Crystal; Theory; Remark; Em of interstitial B along [001] [eV]; Em of interstitial B along [3-50] [eV]
B diffusion along the Σ17 (530)[001] symmetric tilt grain boundary in bcc Mo; PBEsol; the same calculation in r2SCAN missed its lab check; 2.50; 2.62